Simulation summary

triclinic LiRbH2BrCl3 (P1, no. 1) was studied in PBEsol (remark: doubtful), where its hole conductivity effective mass (directional harmonic mean) equals 1.861 m0.
Within r2SCAN+D3(BJ), neutral P_As (next to 3 Ga and 1 In) in monoclinic Ga2In3P2As3 (Cm, no. 8) (30-atom cell, from the pure elements) is found to have a defect formation energy of 0.0 eV.
Neutral Vac_O (next to 1 Cu and 1 Ru) in trigonal Cu2RuBa3O9 (P-3m1, no. 164) (30-atom cell, from the pure elements) was studied in r2SCAN+rVV10 (remark: doubtful: the cells may be in different spin or electronic states, so their differences needn't come from the stated change), where its defect formation energy equals 1.2 eV.
orthorhombic Al3N2As (Cmc21, no. 36) was studied in r2SCAN, where its volume equals 13 Å3/atom.